| Formula | Case | Theory | Remark | Result |
|---|---|---|---|---|
| Mo_Al near the amorphous Al2O3/MoS2 monolayer heterointerface | 5.0 Å into the amorphous Al2O3 from interface 1, at a site bonded to 4 O | HSE06+D3(BJ) | one site in one model; one charge is only metastable; the glass itself may hold the carrier; includes a wider rearrangement of the stack; not converged with the cell's size; this method missed its lab check; includes rebonding | vertical level above valence band of monolayer MoS2 (charge +3 to +2) 1.21 eV; relaxation energy after the vertical transition (charge +3 to +2) 1.27 eV; mass-weighted displacement ΔQ between the charge states (+3/+2) 4.3 amu^½ Å |
| O interstitial near the amorphous SiO2/monolayer MoS2 interface | 0.1 Å into the monolayer MoS2 from interface 1, bonded to 1 S at charge 0, bonded to 1 S at charge -2 | HSE06+D3(BJ) | one site in one model; one charge is only metastable; a charge may be bound only by the small cell; this method missed its lab check | vertical level above valence band of monolayer MoS2 (charge -1 to 0) 1.80 eV; relaxation energy after the vertical transition (charge -1 to 0) 0.42 eV; mass-weighted displacement ΔQ between the charge states (0/-1) 4.1 amu^½ Å |